{"formula": "SrCa3Hf4O12", "sg": "Pm", "case": "Ba substituting for Ca (site 2 of 3), 1 in 6", "xc": "optB88-vdW", "computed largest gap near E_F [eV]": 4.383, "computed HOMO-LUMO gap [eV]": 4.383}